DFT-r2SCAN gives Ba3Al2TiO4(BO3)2F2 (space group Amm2) a shear modulus of 57 GPa and a Young's modulus of 150 GPa.

DFT-r2SCAN gives Li₃MgNiO₂F₃ (space group No. 129) a volume of 8.6 Å³ per atom.

DFT-r2SCAN gives calcium nitride (space group No. 206) a share of the heat-carrying phonons' scattering that is by four-phonon collisions at 300 K by the Boltzmann equation in r2SCAN of 2.5 %.

rev-vdW-DF2 predicts that Ba₈Bi₃C₆H₆Te₃I₄F₁₅ (space group No. 143) has a volume of 21.0 Å³ per atom.

time-dependent r2SCAN gives HfNbC₂ (space group No. 166) a main peak of electron energy loss by TDDFT of 23.4 eV.

DFT-r2SCAN predicts that Co₂GaAs (space group No. 25) has a volume of 13.6 Å³ per atom.

a model fitted to full electron-phonon transport (PBEsol, on bands fitted to HSE06's) gives silicon carbide (space group No. 55) (carriers: holes) a best power factor with holes, as a mean over directions, by a model fitted to full matrix elements of 32 μW/(cm K²).

DFT-r2SCAN predicts that the (100) face of BaAgCuSiTe₄ (space group No. 82) has a surface energy of 0.24 J/m².

r2SCAN+U gives Ta3V5O15 (space group P-1) a net magnetic moment of 0.43 μB per atom.

DFT-HSE06 predicts that TlAgBi2Se4 (space group R-3m) has a calculated least direct gap of 0.82 eV.

DFT-r2SCAN gives ScTi₂B₂N₂ (space group No. 187) (remark: the magnetic order is undecided) a net magnetic moment of 0.06 μB per atom.

DFT-r2SCAN predicts that Ga2Al (space group P-3m1) has a volume of 17.0 Å³ per atom.

r2SCAN+rVV10 gives Li₃Ti₈Co₃Ni₆Sn₈ (space group No. 160) a bulk modulus of 139 GPa.

DFT-r2SCAN predicts that CaMg₂AsP (space group No. 156) has a formation energy of -1.14 eV per atom.

GW (G0W0 from r2SCAN) predicts that Be₂AlVO₆ (space group No. 5) has a calculated band gap of 3.39 eV.

isotropic Eliashberg theory in r2SCAN gives FeNiSi₄ (space group No. 123) a superconducting temperature by isotropic Eliashberg theory of 0.8 K.

Boltzmann equation in r2SCAN gives aluminum antimonate (space group No. 14) a share of the lattice thermal conductivity that is tunnelling between modes at 300 K by the Boltzmann equation in r2SCAN of 1.13 %, a ratio of the best direction's lattice thermal conductivity to the worst's at 300 K by the Boltzmann equation in r2SCAN of 1.59, a lattice thermal conductivity in its worst direction at 300 K by the Boltzmann equation in r2SCAN of 20.02 W/(m K), a mean width of the phonons, as a share of their frequency, at 300 K by the Boltzmann equation in r2SCAN of 0.89 % and a mean lattice thermal conductivity at 300 K by the Boltzmann equation in r2SCAN of 24.36 W/(m K).

r2SCAN+U, with HSE06's ε∞ predicts that NaBiFeTaO₆ (space group No. 146) has a highest vibration at Γ, with the longitudinal shift of 810 cm⁻¹.

DFT-r2SCAN predicts that LaBi2 (space group C2/m) has a net magnetic moment of 0.00 μB per atom.

r2SCAN+U predicts that AlWO4 (space group C2/m) has a bulk modulus of 265 GPa.

r2SCANh gives CaTi₂O₅ (space group No. 55) a calculated least direct gap of 4.07 eV, a density of 3.82 g/cm³ and an energy above competing phases of -6 meV/atom.

DFT-r2SCAN predicts that Y₂HfN₃ (space group No. 71) has a formation energy of -1.96 eV per atom.

r2SCAN with the coupling to phonons gives Ru₅Si₃ (space group No. 55) (spin-orbit: if heavy) a Sommerfeld coefficient γ in r2SCAN, with any correction for spin-orbit coupling of 23.00 mJ/(mol K²).

r2SCAN+rVV10 predicts that La₈Mg₂P₃S₆ (space group No. 10) has a volume of 24.7 Å³ per atom.